Relaxed structures from a DFT study of one H atom on free-standing graphene with a 21.8° tilt boundary of pentagons and heptagons

They can include metastable forms, forms that only their symmetry keeps from distorting, and reference structures, such as a clean host or a free molecule. Many lattices were held, and may come from another functional. Learned potentials proposed many of the starting structures, and made any amorphous part.

A sheet (96 C and 1 H atoms), relaxed in r2SCAN+rVV10:
97
Lattice="13.0581 0 0 0 19.3566 0 0 0 14" pbc="T T F"
C 2.32 8.571 5.947
C 8.849 8.574 5.941
C 3.171 9.677 5.931
C 9.701 9.68 5.943
C 0.965 10.398 5.95
C 2.317 10.784 5.935
C 8.377 6.263 6.041
C 6.982 6.59 6.042
C 4.22 7.157 6.039
C 10.748 7.157 6.016
C 2.804 7.3 6.017
C 9.333 7.3 5.99
C 6.508 7.965 6
C 13.037 7.966 6.005
C 5.112 8.291 6.004
C 11.641 8.292 5.999
C 0.964 8.959 5.956
C 7.494 8.961 5.955
C 4.559 9.678 5.971
C 11.088 9.679 5.979
C 7.495 10.4 5.968
C 8.849 10.789 5.966
C 5.115 11.064 6
C 11.643 11.07 6.018
C 6.507 11.393 6.014
C 13.036 11.394 6.006
C 2.804 12.056 5.99
C 9.334 12.06 6.046
C 4.219 12.201 6.018
C 1.847 13.092 6.047
C 10.271 4.735 6.123
C 8.85 4.934 6.108
C 6.064 5.512 6.106
C 12.592 5.513 6.107
C 4.679 5.807 6.106
C 11.205 5.804 6.076
C 1.847 6.264 6.079
C 0.452 6.591 6.059
C 10.75 12.207 6.068
C 0.451 12.767 6.055
C 6.982 12.768 6.076
C 8.377 13.098 6.111
C 4.678 13.547 6.08
C 6.063 13.844 6.117
C 12.591 13.845 6.14
C 2.323 14.415 6.114
C 3.738 14.618 6.123
C 10.743 3.403 6.223
C 1.383 3.869 6.24
C 7.915 3.86 6.172
C 6.528 4.157 6.172
C 13.056 4.162 6.197
C 3.743 4.739 6.177
C 2.319 4.939 6.168
C 11.21 13.554 6.151
C 8.847 14.424 6.221
C -0.001 15.2 6.216
C 6.526 15.199 6.198
C 1.383 15.491 6.189
C 4.21 15.945 6.201
C 5.605 16.273 6.237
C 7.482 1.375 6.316
C 6.082 1.706 6.311
C 3.256 2.381 6.348
C 9.791 2.37 6.299
C 1.843 2.521 6.338
C 8.376 2.511 6.258
C 5.609 3.084 6.251
C 12.137 3.084 6.271
C 4.215 3.412 6.26
C 10.274 14.633 6.261
C 7.91 15.494 6.264
C 1.843 16.829 6.258
C 3.252 16.977 6.267
C 6.075 17.645 6.313
C 1.499 0.009 6.422
C 2.887 0.001 6.42
C 5.094 0.724 6.38
C 3.742 1.108 6.412
C 0.951 1.385 6.406
C 12.607 1.717 6.417
C 10.741 15.944 6.424
C 12.147 16.278 6.378
C 8.368 16.843 6.388
C 0.932 17.965 6.37
C 7.475 17.977 6.376
C 3.74 18.249 6.364
C 5.088 18.631 6.358
C 8.026 19.35 6.422
C 10.281 1.101 6.486
C 9.776 16.985 6.55
C 12.635 17.625 6.482
C 11.623 0.746 6.566
C 9.421 19.345 6.586
C 10.238 18.247 6.752
C 11.656 18.645 6.967
H 11.802 18.67 8.069

A sheet (96 C and 1 H atoms, net moment 1 μB), relaxed in r2SCAN+rVV10:
97
Lattice="13.0581 0 0 0 19.3566 0 0 0 14" pbc="T T F"
C 3.172 9.678 5.948
C 2.805 7.3 6.046
C 13.035 7.966 6.037
C 5.112 8.29 6.047
C 11.641 8.292 6.039
C 2.32 8.571 5.961
C 8.846 8.571 5.976
C 0.965 8.96 5.972
C 7.491 8.959 5.991
C 4.559 9.678 6.004
C 9.699 9.678 5.959
C 11.086 9.678 6.001
C 0.965 10.397 5.969
C 7.491 10.398 5.988
C 2.32 10.786 5.958
C 8.846 10.786 5.973
C 5.112 11.067 6.044
C 11.641 11.065 6.035
C 6.506 11.393 6.048
C 13.035 11.391 6.032
C 2.805 12.056 6.04
C 9.331 12.057 6.047
C 1.848 6.265 6.121
C 8.375 6.263 6.13
C 0.452 6.594 6.105
C 6.979 6.589 6.12
C 4.219 7.154 6.083
C 10.747 7.157 6.079
C 9.331 7.3 6.054
C 6.506 7.964 6.053
C 4.219 12.203 6.077
C 10.747 12.2 6.072
C 0.452 12.763 6.098
C 6.979 12.768 6.112
C 1.848 13.092 6.114
C 8.375 13.094 6.121
C 10.27 4.737 6.235
C 2.321 4.943 6.231
C 8.847 4.938 6.224
C 6.063 5.512 6.197
C 12.591 5.519 6.18
C 4.677 5.804 6.174
C 11.207 5.81 6.16
C 11.207 13.547 6.151
C 4.677 13.553 6.166
C 6.063 13.845 6.189
C 12.591 13.838 6.171
C 2.321 14.414 6.223
C 8.847 14.419 6.215
C 3.741 14.624 6.25
C 10.27 14.62 6.226
C 10.743 3.416 6.347
C 1.384 3.875 6.313
C 7.914 3.865 6.305
C 6.527 4.156 6.295
C 13.056 4.166 6.281
C 3.741 4.733 6.257
C 6.527 15.201 6.287
C 13.057 15.191 6.273
C 1.384 15.482 6.306
C 7.914 15.492 6.297
C 10.743 15.941 6.338
C 9.79 2.375 6.445
C 8.375 2.518 6.402
C 5.611 3.083 6.403
C 12.136 3.096 6.372
C 4.212 3.407 6.402
C 4.212 15.95 6.395
C 5.611 16.274 6.397
C 12.137 16.261 6.364
C 8.375 16.839 6.396
C 9.79 16.981 6.438
C 8.037 0 6.509
C 0.936 1.434 6.55
C 7.48 1.384 6.46
C 6.086 1.708 6.491
C 12.617 1.729 6.494
C 1.84 2.532 6.47
C 1.84 16.825 6.465
C 6.086 17.649 6.487
C 12.617 17.628 6.489
C 0.936 17.922 6.546
C 7.48 17.973 6.456
C 9.423 0 6.577
C 5.106 0.718 6.636
C 11.634 0.717 6.577
C 10.277 1.107 6.568
C 3.261 2.379 6.559
C 3.261 16.978 6.553
C 10.277 18.25 6.564
C 5.106 18.639 6.635
C 11.634 18.64 6.575
C 3.745 1.106 6.737
C 3.745 18.251 6.734
C 2.917 0 6.847
C 1.452 0 6.964
H 1.211 -0.002 8.052

A sheet (96 C and 1 H atoms, net moment 1 μB), relaxed in r2SCAN+rVV10:
97
Lattice="13.0581 0 0 0 19.3566 0 0 0 14" pbc="T T F"
C 5.101 0.721 6.105
C 3.746 1.106 6.118
C 6.084 1.713 6.143
C 3.745 18.252 6.126
C 5.105 18.639 6.111
C 2.898 19.354 6.139
C 8.031 0.001 6.173
C 9.417 0.003 6.191
C 10.266 1.105 6.18
C 7.478 1.386 6.152
C 3.259 2.376 6.197
C 9.785 2.373 6.17
C 8.37 2.518 6.162
C 5.609 3.086 6.181
C 4.216 3.412 6.211
C 10.746 3.412 6.225
C 7.911 3.868 6.192
C 6.527 4.162 6.204
C 10.273 4.733 6.241
C 8.848 4.937 6.225
C 6.062 5.516 6.243
C 5.61 16.271 6.233
C 3.26 16.983 6.212
C 6.087 17.649 6.179
C 7.48 17.974 6.218
C 11.627 0.71 6.289
C 0.948 1.386 6.296
C 12.621 1.712 6.297
C 1.845 2.518 6.263
C 12.143 3.081 6.267
C 1.385 3.865 6.282
C 0 4.159 6.285
C 3.743 4.739 6.257
C 2.322 4.939 6.28
C 12.592 5.515 6.29
C 4.678 5.81 6.265
C 11.209 5.808 6.279
C 1.847 6.265 6.302
C 8.375 6.263 6.258
C 0.452 6.592 6.309
C 6.98 6.592 6.264
C 4.218 7.159 6.296
C 10.748 7.156 6.298
C 2.804 7.301 6.312
C 9.332 7.299 6.291
C 6.504 7.965 6.294
C 13.035 7.964 6.326
C 5.11 8.293 6.305
C 11.64 8.29 6.323
C 2.316 8.572 6.336
C 8.845 8.57 6.316
C 0.963 8.957 6.344
C 7.49 8.957 6.314
C 3.168 9.679 6.344
C 4.555 9.679 6.329
C 9.696 9.676 6.338
C 11.084 9.676 6.341
C 7.488 10.396 6.331
C 8.844 10.781 6.344
C 5.107 11.066 6.333
C 6.504 11.389 6.33
C 4.216 12.198 6.345
C 6.979 12.763 6.328
C 8.372 13.089 6.341
C 4.676 13.551 6.326
C 6.062 13.842 6.31
C 8.846 14.416 6.344
C 3.742 14.621 6.321
C 6.528 15.196 6.284
C 7.914 15.489 6.311
C 4.218 15.946 6.251
C 8.377 16.842 6.302
C 1.848 16.851 6.326
C 10.274 18.26 6.316
C 1.509 19.347 6.269
C 0.962 10.396 6.36
C 2.315 10.784 6.361
C 11.636 11.06 6.359
C 13.034 11.386 6.367
C 2.8 12.057 6.362
C 9.33 12.052 6.353
C 10.745 12.191 6.365
C 0.45 12.76 6.38
C 1.842 13.092 6.378
C 11.204 13.542 6.386
C 12.587 13.833 6.398
C 2.313 14.426 6.371
C 10.269 14.611 6.384
C 13.047 15.19 6.442
C 1.384 15.492 6.407
C 10.748 15.937 6.436
C 9.785 16.988 6.377
C 0.986 17.989 6.381
C 11.615 18.667 6.394
C 12.125 16.24 6.501
C 12.624 17.662 6.778
H 12.65 17.687 7.895

A sheet (96 C and 1 H atoms, net moment 1 μB), relaxed in r2SCAN+rVV10:
97
Lattice="13.0581 0 0 0 19.3566 0 0 0 14" pbc="T T F"
C 1.503 0 5.72
C 2.891 0 5.722
C 8.032 0 5.723
C 9.42 0 5.723
C 5.098 0.718 5.723
C 11.627 0.718 5.72
C 3.743 1.105 5.723
C 10.272 1.105 5.722
C 0.949 1.385 5.719
C 7.478 1.385 5.723
C 6.084 1.711 5.723
C 12.613 1.712 5.719
C 3.257 2.376 5.722
C 9.786 2.376 5.722
C 1.842 2.519 5.721
C 8.371 2.519 5.723
C 5.609 3.085 5.723
C 12.138 3.085 5.72
C 4.215 3.413 5.723
C 10.744 3.413 5.721
C 1.383 3.868 5.721
C 7.912 3.868 5.723
C 6.527 4.161 5.723
C 13.057 4.161 5.721
C 3.742 4.738 5.723
C 10.271 4.738 5.722
C 2.319 4.94 5.722
C 8.848 4.94 5.722
C 6.063 5.517 5.723
C 12.592 5.517 5.721
C 4.679 5.81 5.723
C 11.208 5.81 5.721
C 1.846 6.266 5.722
C 8.375 6.265 5.722
C 0.452 6.593 5.722
C 6.981 6.593 5.723
C 4.219 7.159 5.723
C 10.748 7.159 5.722
C 2.804 7.302 5.722
C 9.333 7.302 5.722
C 6.506 7.967 5.722
C 13.036 7.967 5.721
C 5.112 8.293 5.722
C 11.642 8.293 5.721
C 2.318 8.573 5.722
C 8.847 8.573 5.722
C 0.964 8.96 5.721
C 7.493 8.96 5.722
C 3.171 9.678 5.721
C 4.559 9.678 5.722
C 9.7 9.678 5.722
C 11.088 9.678 5.721
C 0.964 10.396 5.721
C 7.493 10.396 5.722
C 2.318 10.783 5.721
C 8.848 10.783 5.722
C 5.112 11.063 5.721
C 11.642 11.063 5.721
C 6.506 11.39 5.722
C 13.036 11.39 5.721
C 2.804 12.055 5.721
C 9.333 12.055 5.721
C 4.219 12.197 5.721
C 10.748 12.197 5.721
C 0.452 12.763 5.72
C 6.981 12.763 5.722
C 1.846 13.091 5.72
C 8.375 13.091 5.722
C 4.679 13.546 5.721
C 11.208 13.546 5.721
C 6.063 13.84 5.721
C 12.592 13.84 5.72
C 2.319 14.416 5.72
C 8.848 14.416 5.722
C 3.742 14.618 5.72
C 10.271 14.618 5.721
C 6.528 15.195 5.722
C 13.057 15.195 5.72
C 1.383 15.488 5.719
C 7.912 15.488 5.722
C 4.215 15.944 5.721
C 10.744 15.944 5.721
C 5.609 16.272 5.721
C 12.138 16.271 5.72
C 1.842 16.837 5.719
C 8.371 16.837 5.723
C 3.257 16.98 5.72
C 9.786 16.98 5.722
C 6.084 17.645 5.722
C 12.613 17.644 5.719
C 0.949 17.971 5.718
C 7.478 17.971 5.723
C 3.743 18.251 5.721
C 10.272 18.251 5.722
C 5.098 18.638 5.722
C 11.627 18.638 5.72
H 12.999 19.343 8.282

A sheet (96 C and 1 H atoms, net moment 0.9 μB), relaxed in r2SCAN+rVV10:
97
Lattice="13.0581 0 0 0 19.3566 0 0 0 14" pbc="T T F"
C 8.028 -0.002 6.184
C 5.092 0.722 6.189
C 3.742 1.112 6.189
C 10.275 1.103 6.225
C 7.478 1.383 6.2
C 6.08 1.709 6.188
C 3.256 2.386 6.208
C 9.786 2.376 6.244
C 8.371 2.516 6.221
C 5.607 3.087 6.194
C 4.216 3.418 6.203
C 7.912 3.867 6.228
C 6.527 4.162 6.213
C 3.743 4.745 6.225
C 2.321 4.947 6.245
C 6.064 5.517 6.226
C 4.68 5.812 6.229
C 6.982 6.593 6.243
C 4.22 7.162 6.242
C 6.508 7.967 6.25
C 5.114 8.293 6.247
C 8.847 14.412 6.245
C 6.528 15.19 6.246
C 7.909 15.486 6.227
C 8.364 16.834 6.199
C 9.779 16.977 6.194
C 6.079 17.639 6.238
C 7.47 17.969 6.197
C 10.262 18.246 6.168
C 11.625 18.626 6.242
C 9.417 19.354 6.171
C 2.885 0.014 6.28
C 11.629 0.721 6.273
C 0.957 1.399 6.321
C 12.61 1.714 6.312
C 1.848 2.535 6.26
C 12.137 3.086 6.296
C 10.743 3.411 6.276
C 1.384 3.878 6.263
C 13.056 4.165 6.286
C 10.271 4.74 6.272
C 8.848 4.939 6.252
C 12.592 5.518 6.282
C 11.207 5.81 6.282
C 1.847 6.271 6.257
C 8.376 6.266 6.255
C 0.453 6.595 6.273
C 10.749 7.161 6.28
C 2.805 7.305 6.252
C 9.334 7.302 6.271
C 13.037 7.969 6.279
C 11.642 8.294 6.285
C 2.319 8.575 6.262
C 8.849 8.573 6.271
C 0.965 8.961 6.276
C 7.494 8.96 6.261
C 3.173 9.678 6.264
C 4.56 9.677 6.258
C 9.701 9.678 6.28
C 11.09 9.68 6.288
C 0.966 10.398 6.288
C 7.495 10.395 6.262
C 2.32 10.782 6.281
C 8.85 10.782 6.272
C 5.116 11.061 6.263
C 11.643 11.063 6.297
C 6.508 11.388 6.259
C 13.039 11.394 6.304
C 2.807 12.052 6.29
C 9.335 12.054 6.272
C 4.222 12.195 6.277
C 10.75 12.198 6.289
C 0.455 12.762 6.323
C 6.982 12.759 6.256
C 1.849 13.086 6.315
C 8.376 13.088 6.257
C 4.683 13.539 6.281
C 11.207 13.547 6.299
C 6.064 13.835 6.261
C 12.594 13.847 6.336
C 2.328 14.409 6.335
C 3.744 14.612 6.31
C 10.269 14.614 6.264
C 4.218 15.936 6.309
C 10.736 15.941 6.251
C 5.61 16.268 6.262
C 12.126 16.271 6.329
C 3.743 18.252 6.331
C 5.083 18.631 6.256
C 1.515 0.052 6.364
C 13.052 15.192 6.376
C 1.394 15.487 6.392
C 1.87 16.8 6.447
C 3.257 16.968 6.373
C 12.574 17.64 6.361
C 0.936 17.991 6.72
H 0.916 18.033 7.832
